Calculated properties

## Mn3O2F6 [P-1]
r2SCAN+U results
total magnetic moment per atom: 1.00 μB/atom

## cesium sodium silver fluoride (Cs2NaAgF6) [Fm-3m]
DFT (r2SCAN) results
total magnetic moment per atom: 0.00 μB/atom

## MnNi2 intermetallic [C2/m]
DFT (r2SCAN) results
total magnetic moment per atom: 1.68 μB/atom

## C26H20CoN10S2 [C2/m]
r2SCAN+rVV10 results
total magnetic moment per atom: 0.00 μB/atom

## potassium technetium phosphide (K6TcP4) [P6_3mc]
r2SCAN+rVV10 results
total magnetic moment per atom: 0.09 μB/atom

## CrFe3Al2 intermetallic [Cmmm]
DFT (r2SCAN) results
total magnetic moment per atom: 0.00 μB/atom

## yttrium copper palladium oxide (Y2CuPdO6) [P2_1/c]
r2SCAN+U results
total magnetic moment per atom: 0.10 μB/atom

## strontium cobalt arsenide (SrCoAs2) [P4/nmm]
DFT (r2SCAN) results
total magnetic moment per atom: 0.00 μB/atom

## Ti4NiInN2 [P-6m2]
DFT (r2SCAN) results
total magnetic moment per atom: 0.01 μB/atom

## cesium silver chromium sulfide (Cs2AgCrS4) [Fddd]
r2SCAN+rVV10 results
total magnetic moment per atom: 0.12 μB/atom

## Fe2InI6Cl2 [P1]
r2SCAN+U+rVV10 results
total magnetic moment per atom: 0.00 μB/atom

## CrFeRh2 [I4/mmm]
DFT (r2SCAN) results
total magnetic moment per atom: 0.00 μB/atom

## Sr(O2)Br2 [C2/m]
r2SCAN+rVV10 results
total magnetic moment per atom: 0.00 μB/atom

## RaGd2PdO5 [P4/mbm]
DFT (r2SCAN) results
total magnetic moment per atom: 0.00 μB/atom

## ordered K2.5Na0.5CeS3O12 [C2/m]
r2SCAN+U results
total magnetic moment per atom: 0.05 μB/atom

## thallium strontium uranium bromide (Tl2SrUBr8) [P-1]
r2SCAN+U results
total magnetic moment per atom: 0.17 μB/atom

## sodium manganese oxide (Na5MnO4) [Pmn2_1]
r2SCAN+U results
total magnetic moment per atom: 0.00 μB/atom

## Na3Y3PaSe8 [R-3m]
r2SCAN+rVV10 results
total magnetic moment per atom: 0.00 μB/atom

## lead gallium neptunium chloride (PbGaNpCl6) [P-31c]
r2SCAN+U results
total magnetic moment per atom: 0.44 μB/atom

## Ba2SrBiO6 [R-3]
DFT (r2SCAN) results
total magnetic moment per atom: 0.10 μB/atom

## yttrium iron aluminum sulfide (Y3FeAlS7) [P6_3]
DFT (r2SCAN) results
total magnetic moment per atom: 0.00 μB/atom

## RbVI3 [P63cm]
r2SCAN+U+rVV10 results
total magnetic moment per atom: 0.00 μB/atom

## NbMnCo2 intermetallic [Fm-3m]
DFT (r2SCAN) results
total magnetic moment per atom: 1.51 μB/atom

## NiAsS [P213]
DFT (r2SCAN) results
total magnetic moment per atom: 0.06 μB/atom

## CuRuO3F [P-1]
DFT (r2SCAN) results
total magnetic moment per atom: 0.00 μB/atom

## strontium hafnium molybdenum oxide (Sr2HfMoO6) [P2_1/c]
r2SCAN+U results
total magnetic moment per atom: 0.00 μB/atom

## Zr6Zn2In [Immm]
DFT (r2SCAN) results
total magnetic moment per atom: 0.00 μB/atom

## lanthanum cobalt indium nitride (La6CoIn2N) [P-1]
DFT (r2SCAN) results
total magnetic moment per atom: 0.00 μB/atom

## manganese(II) phosphate [P-1]
r2SCAN+U results
total magnetic moment per atom: 0.00 μB/atom

## AgCoCrF6 [P-31c]
r2SCAN+U results
total magnetic moment per atom: 0.67 μB/atom

## C8H20Br2CoN4O4 [P2_1/c]
r2SCAN+rVV10 results
total magnetic moment per atom: 0.00 μB/atom

## PdClF2 [P1]
DFT (r2SCAN) results
total magnetic moment per atom: 0.00 μB/atom